Computed values

compound  symmetry  system  functional  remark  result
monoclinic HfO2  P21/c  Li interstitial defect paired with an Y-on-Hf substitution (Li_{i}–Y_{Hf}), in its lowest form at each charge  DFT-HSE06  not checked against measurements  change in defect formation energy at -1.5% volumetric strain under hydrostatic deformation, charge state 0 179 meV; change in defect formation energy at +1.5% volumetric strain under hydrostatic deformation, charge state 0 -187 meV; formation energy at -2% (001) biaxial strain relative to the unstrained crystal, q = 0 359 meV; formation energy at +2% (001) biaxial strain relative to the unstrained crystal, q = 0 -355 meV; change in defect formation energy at -1% strain under uniaxial stress along [100], charge state 0 80 meV; change in defect formation energy at +1% strain under uniaxial stress along [100], charge state 0 -84 meV
MgO  -  Mg vacancy paired with an Al-on-Mg substitution (V_{Mg}–Al_{Mg}), in its lowest form at each charge  DFT-HSE06  not checked against measurements  formation energy change ΔE_form at the VBM for defect charge -1 and a -1.5% hydrostatic change in cell volume -39 meV; formation energy change ΔE_form at the VBM for defect charge -1 and a +1.5% hydrostatic change in cell volume 32 meV; strain-induced change in formation energy of the defect in charge state -1 with the Fermi level at the valence band maximum, most favourable orientation, (001) biaxial strain of -2% -183 meV; strain-induced change in formation energy of the defect in charge state -1 with the Fermi level at the valence band maximum, most favourable orientation, (001) biaxial strain of +2% -16 meV; formation energy at -1% strain under [110] uniaxial stress relative to the unstrained crystal, charge state -1, energetically most favourable orientation, Fermi level at the valence band maximum -71 meV; formation energy at +1% strain under [110] uniaxial stress relative to the unstrained crystal, charge state -1, energetically most favourable orientation, Fermi level at the valence band maximum -44 meV
GaN  -  Mg-on-Ga substitution paired with a Fe-on-Ga substitution (Mg_{Ga}–Fe_{Ga}), in its lowest form at each charge  DFT-HSE06  not checked against measurements  change in defect formation energy at -1.5% volumetric strain under hydrostatic deformation, charge state 0 52 meV; change in defect formation energy at +1.5% volumetric strain under hydrostatic deformation, charge state 0 -55 meV; formation energy at -2% (001) biaxial strain relative to the unstrained crystal, q = 0 117 meV; formation energy at +2% (001) biaxial strain relative to the unstrained crystal, q = 0 -230 meV; strain-induced shift in formation energy for the lowest-energy defect orientation, uniaxial stress along [100], -1% strain, q = 0 16 meV; strain-induced shift in formation energy for the lowest-energy defect orientation, uniaxial stress along [100], +1% strain, q = 0 -49 meV
AlN  -  Y-on-Al substitution paired with a Ti-on-Al substitution (Y_{Al}–Ti_{Al}), in its lowest form at each charge  DFT-HSE06  not checked against measurements  formation energy change ΔE_form at the VBM for defect charge +1 and a -1.5% hydrostatic change in cell volume 300 meV; formation energy change ΔE_form at the VBM for defect charge +1 and a +1.5% hydrostatic change in cell volume -290 meV; formation enthalpy change of the defect in charge state +1 with -2% equibiaxial strain in the (001) plane, Fermi energy at the valence-band edge 555 meV; formation enthalpy change of the defect in charge state +1 with +2% equibiaxial strain in the (001) plane, Fermi energy at the valence-band edge -576 meV; formation energy at -1% strain under [100] uniaxial stress relative to the unstrained crystal, charge state +1, energetically most favourable orientation, Fermi level at the valence band maximum 86 meV; formation energy at +1% strain under [100] uniaxial stress relative to the unstrained crystal, charge state +1, energetically most favourable orientation, Fermi level at the valence band maximum -106 meV
4H-SiC  P63mc  Ti on Si's site next to interstitial N, in its lowest form at each charge  DFT-HSE06  not checked against measurements  formation energy change ΔE_form at the VBM for defect charge -1 and a -1.5% hydrostatic change in cell volume 365 meV; formation energy change ΔE_form at the VBM for defect charge -1 and a +1.5% hydrostatic change in cell volume -356 meV; formation enthalpy change of the defect in charge state -1 with -2% equibiaxial strain in the (001) plane, Fermi energy at the valence-band edge 463 meV; formation enthalpy change of the defect in charge state -1 with +2% equibiaxial strain in the (001) plane, Fermi energy at the valence-band edge -644 meV; formation energy at -1% strain under [100] uniaxial stress relative to the unstrained crystal, charge state -1, energetically most favourable orientation, Fermi level at the valence band maximum -17 meV; formation energy at +1% strain under [100] uniaxial stress relative to the unstrained crystal, charge state -1, energetically most favourable orientation, Fermi level at the valence band maximum -175 meV
cubic Sc2O3  Ia-3  Mg on Sc's site next to a vacancy of Sc, in its lowest form at each charge  DFT-HSE06  the spin is unsure; not checked against measurements  change in defect formation energy at -1.5% volumetric strain under hydrostatic deformation, charge state 0 31 meV; change in defect formation energy at +1.5% volumetric strain under hydrostatic deformation, charge state 0 -54 meV; formation energy relative to the unstrained crystal at -2% biaxial strain in the (001) plane, most stable orientation, defect charge 0 -87 meV; formation energy relative to the unstrained crystal at +2% biaxial strain in the (001) plane, most stable orientation, defect charge 0 -209 meV; strain-induced shift in formation energy for the lowest-energy defect orientation, uniaxial stress along [110], -1% strain, q = 0 -91 meV; strain-induced shift in formation energy for the lowest-energy defect orientation, uniaxial stress along [110], +1% strain, q = 0 -81 meV
Ge  -  O interstitial defect paired with a Si substitutional (O_{i}–Si_{Ge}), in its lowest form at each charge  DFT-HSE06  -  change in defect formation energy at -1.5% volumetric strain under hydrostatic deformation, charge state 0 77 meV; change in defect formation energy at +1.5% volumetric strain under hydrostatic deformation, charge state 0 -75 meV; formation energy relative to the unstrained crystal at -2% biaxial strain in the (001) plane, most stable orientation, defect charge 0 127 meV; formation energy relative to the unstrained crystal at +2% biaxial strain in the (001) plane, most stable orientation, defect charge 0 -135 meV; strain-induced shift in formation energy for the lowest-energy defect orientation, uniaxial stress along [110], -1% strain, q = 0 -12 meV; strain-induced shift in formation energy for the lowest-energy defect orientation, uniaxial stress along [110], +1% strain, q = 0 -78 meV
Si  -  Li interstitial defect paired with a Pt substitutional (Li_{i}–Pt_{Si}), in its lowest form at each charge  DFT-HSE06  the spin is unsure  formation energy change ΔE_form at the VBM for defect charge -1 and a -1.5% hydrostatic change in cell volume 42 meV; formation energy change ΔE_form at the VBM for defect charge -1 and a +1.5% hydrostatic change in cell volume -42 meV; formation energy at -1% strain under [110] uniaxial stress relative to the unstrained crystal, charge state -1, energetically most favourable orientation, Fermi level at the valence band maximum -85 meV; formation energy at +1% strain under [110] uniaxial stress relative to the unstrained crystal, charge state -1, energetically most favourable orientation, Fermi level at the valence band maximum -118 meV
ZnSe  -  Se vacancy paired with an In-on-Zn substitution (V_{Se}–In_{Zn}), in its lowest form at each charge  DFT-HSE06  not checked against measurements  formation energy change ΔE_form at the VBM for defect charge -1 and a -1.5% hydrostatic change in cell volume -94 meV; formation energy change ΔE_form at the VBM for defect charge -1 and a +1.5% hydrostatic change in cell volume 71 meV; strain-induced change in formation energy of the defect in charge state -1 with the Fermi level at the valence band maximum, most favourable orientation, (001) biaxial strain of -2% -402 meV; strain-induced change in formation energy of the defect in charge state -1 with the Fermi level at the valence band maximum, most favourable orientation, (001) biaxial strain of +2% -116 meV; formation energy at -1% strain under [110] uniaxial stress relative to the unstrained crystal, charge state -1, energetically most favourable orientation, Fermi level at the valence band maximum -129 meV; formation energy at +1% strain under [110] uniaxial stress relative to the unstrained crystal, charge state -1, energetically most favourable orientation, Fermi level at the valence band maximum -44 meV
c-BN  -  Mg-on-B substitution (Mg_{B}), in its lowest form at each charge  DFT-HSE06  a charge isn't stable at this strain; not checked against measurements  formation energy change ΔE_form at the VBM for defect charge +1 and a -1.5% hydrostatic change in cell volume 379 meV; formation energy change ΔE_form at the VBM for defect charge +1 and a +1.5% hydrostatic change in cell volume -372 meV; strain-induced change in formation energy of the defect in charge state +1 with the Fermi level at the valence band maximum, most favourable orientation, (001) biaxial strain of -2% 796 meV; strain-induced change in formation energy of the defect in charge state +1 with the Fermi level at the valence band maximum, most favourable orientation, (001) biaxial strain of +2% -680 meV; formation energy at -1% strain under [110] uniaxial stress relative to the unstrained crystal, charge state +1, energetically most favourable orientation, Fermi level at the valence band maximum 230 meV; formation energy at +1% strain under [110] uniaxial stress relative to the unstrained crystal, charge state +1, energetically most favourable orientation, Fermi level at the valence band maximum -188 meV
GaAs  -  Na-on-Ga substitution (Na_{Ga}), in its lowest form at each charge  DFT-HSE06  -  formation energy change ΔE_form at the VBM for defect charge -2 and a -1.5% hydrostatic change in cell volume 99 meV; formation energy change ΔE_form at the VBM for defect charge -2 and a +1.5% hydrostatic change in cell volume -101 meV; strain-induced change in formation energy of the defect in charge state -2 with the Fermi level at the valence band maximum, most favourable orientation, (001) biaxial strain of -2% -36 meV; strain-induced change in formation energy of the defect in charge state -2 with the Fermi level at the valence band maximum, most favourable orientation, (001) biaxial strain of +2% -453 meV; formation energy at -1% strain under [110] uniaxial stress relative to the unstrained crystal, charge state -2, energetically most favourable orientation, Fermi level at the valence band maximum -86 meV; formation energy at +1% strain under [110] uniaxial stress relative to the unstrained crystal, charge state -2, energetically most favourable orientation, Fermi level at the valence band maximum -110 meV
sapphire (Al2O3)  -  Cu interstitial defect paired with a Mg-on-Al substitution (Cu_{i}–Mg_{Al}), in its lowest form at each charge  DFT-HSE06  not checked against measurements  change in defect formation energy at -1.5% volumetric strain under hydrostatic deformation, charge state 0 330 meV; change in defect formation energy at +1.5% volumetric strain under hydrostatic deformation, charge state 0 -321 meV; formation energy at -2% (001) biaxial strain relative to the unstrained crystal, q = 0 469 meV; formation energy at +2% (001) biaxial strain relative to the unstrained crystal, q = 0 -442 meV; strain-induced shift in formation energy for the lowest-energy defect orientation, uniaxial stress along [100], -1% strain, q = 0 81 meV; strain-induced shift in formation energy for the lowest-energy defect orientation, uniaxial stress along [100], +1% strain, q = 0 -79 meV
m-ZrO2  -  Ta-on-Zr substitution paired with a La-on-Zr substitution (Ta_{Zr}–La_{Zr}), in its lowest form at each charge  DFT-HSE06  the supercell may bias an open shell's anisotropy; not checked against measurements  formation energy change ΔE_form at the VBM for defect charge -1 and a -1.5% hydrostatic change in cell volume 202 meV; formation energy change ΔE_form at the VBM for defect charge -1 and a +1.5% hydrostatic change in cell volume -202 meV; formation enthalpy change of the defect in charge state -1 with +2% equibiaxial strain in the (001) plane, Fermi energy at the valence-band edge -429 meV; formation energy change ΔE_form at the VBM for defect charge -1 (uniaxial stress ∥ [100], -1% strain) 96 meV; formation energy change ΔE_form at the VBM for defect charge -1 (uniaxial stress ∥ [100], +1% strain) -102 meV
GaP  -  Zn-on-Ga substitution paired with a S-on-P substitution (Zn_{Ga}–S_{P}), in its lowest form at each charge  DFT-HSE06  not checked against measurements  change in defect formation energy at -1.5% volumetric strain under hydrostatic deformation, charge state 0 2 meV; change in defect formation energy at +1.5% volumetric strain under hydrostatic deformation, charge state 0 -4 meV; formation energy relative to the unstrained crystal at -2% biaxial strain in the (001) plane, most stable orientation, defect charge 0 -5 meV; formation energy relative to the unstrained crystal at +2% biaxial strain in the (001) plane, most stable orientation, defect charge 0 -14 meV; strain-induced shift in formation energy for the lowest-energy defect orientation, uniaxial stress along [110], -1% strain, q = 0 -1 meV; strain-induced shift in formation energy for the lowest-energy defect orientation, uniaxial stress along [110], +1% strain, q = 0 -3 meV
quartz (SiO2)  P3221  Cu interstitial defect paired with a Ge-on-Si substitution (Cu_{i}–Ge_{Si}), in its lowest form at each charge  DFT-HSE06  the supercell may bias an open shell's anisotropy; not checked against measurements  formation energy change ΔE_form at the VBM for defect charge +2 and a -1.5% hydrostatic change in cell volume 6 meV; formation energy change ΔE_form at the VBM for defect charge +2 and a +1.5% hydrostatic change in cell volume 6 meV; formation enthalpy change of the defect in charge state +2 with -2% equibiaxial strain in the (001) plane, Fermi energy at the valence-band edge 70 meV; formation enthalpy change of the defect in charge state +2 with +2% equibiaxial strain in the (001) plane, Fermi energy at the valence-band edge -8 meV; formation energy at -1% strain under [100] uniaxial stress relative to the unstrained crystal, charge state +2, energetically most favourable orientation, Fermi level at the valence band maximum -10 meV; formation energy at +1% strain under [100] uniaxial stress relative to the unstrained crystal, charge state +2, energetically most favourable orientation, Fermi level at the valence band maximum -16 meV
beta-Ga2O3  -  Zn-on-Ga substitution paired with a F-on-O substitution (Zn_{Ga}–F_{O}), in its lowest form at each charge  DFT-HSE06  the supercell may bias an open shell's anisotropy; not checked against measurements  formation energy change ΔE_form at the VBM for defect charge +1 and a -1.5% hydrostatic change in cell volume 83 meV; formation energy change ΔE_form at the VBM for defect charge +1 and a +1.5% hydrostatic change in cell volume -84 meV; formation enthalpy change of the defect in charge state +1 with -2% equibiaxial strain in the (001) plane, Fermi energy at the valence-band edge 214 meV; formation enthalpy change of the defect in charge state +1 with +2% equibiaxial strain in the (001) plane, Fermi energy at the valence-band edge -171 meV; formation energy change ΔE_form at the VBM for defect charge +1 (uniaxial stress ∥ [100], -1% strain) 42 meV; formation energy change ΔE_form at the VBM for defect charge +1 (uniaxial stress ∥ [100], +1% strain) -43 meV
Si2N2O  Cmc21  vanadium-on-Si substitution, in its lowest form at each charge  DFT-HSE06  not checked against measurements  formation energy change ΔE_form at the VBM for defect charge +1 and a -1.5% hydrostatic change in cell volume 27 meV; formation energy change ΔE_form at the VBM for defect charge +1 and a +1.5% hydrostatic change in cell volume -43 meV; formation enthalpy change of the defect in charge state +1 with -2% equibiaxial strain in the (001) plane, Fermi energy at the valence-band edge 14 meV; formation enthalpy change of the defect in charge state +1 with +2% equibiaxial strain in the (001) plane, Fermi energy at the valence-band edge -154 meV; formation energy change ΔE_form at the VBM for defect charge +1 (uniaxial stress ∥ [100], -1% strain) 12 meV; formation energy change ΔE_form at the VBM for defect charge +1 (uniaxial stress ∥ [100], +1% strain) -16 meV
wurtzite ZnO  P63mc  Ag on Zn's site next to a vacancy of O, in its lowest form at each charge  DFT-HSE06  not checked against measurements  formation energy change ΔE_form at the VBM for defect charge +2 and a -1.5% hydrostatic change in cell volume 236 meV; formation energy change ΔE_form at the VBM for defect charge +2 and a +1.5% hydrostatic change in cell volume -241 meV; formation enthalpy change of the defect in charge state +2 with +2% equibiaxial strain in the (001) plane, Fermi energy at the valence-band edge -574 meV; formation energy at -1% strain under [100] uniaxial stress relative to the unstrained crystal, charge state +2, energetically most favourable orientation, Fermi level at the valence band maximum 89 meV; formation energy at +1% strain under [100] uniaxial stress relative to the unstrained crystal, charge state +2, energetically most favourable orientation, Fermi level at the valence band maximum -82 meV